* tetragonal tungsten hemiboride [I4/mcm, no. 140], Zr$_\text{W}$ defect, 1 in 16: HSE06 electronic DOS in a window of about ±0.4 eV centered on the Fermi energy 0.396 states/eV per atom